Calculated properties

Li3AlGa2O6 (Cm), (010) surface, 9.2 Å film by PBEsol -> calculated band gap 1.98 eV
ordered GaP₀.₂₅As₀.₇₅ (P4̄m2), neutral Ga-on-As antisite defect (site 2 of 2), 32-atom cell, from the pure elements by r²SCAN (remark: doubtful) -> energy of formation 2.13 eV
SnZnTe2 (P63mc), sheet, 1 layer by HISS -> calculated minimum vertical band gap 1.991 eV
Au3Cu7Ga4 (P-1), neutral Cu vacancy (next to 1 Au, 6 Cu and 4 Ga), 28-atom cell, from the pure elements by PET-OMat-S (machine-learned potential) -> energy of formation 0.19 eV
Zr3AlC2 MAX phase (P63/mmc), Mn substituting for Zr (6-fold site), 1 in 18 by SevenNet-l3i5 (machine-learned potential) -> energy of substitution 3.84 eV
Al₆As₅P (C2) by LDA -> calculated minimum vertical band gap 1.343 eV
Sc4AsTe3 (Cmmm), P substituting for As, 1 in 4 by SevenNet-0 (machine-learned potential) -> energy of substitution -0.52 eV
Li2ZnSi (P63/mmc) by MS-PBEl -> DOS near E_F (about ±0.2 eV) 0.087 states/eV per atom